1. hexagonal Rb3P (space group P6/mmm): LDA V/N 50 Å³/atom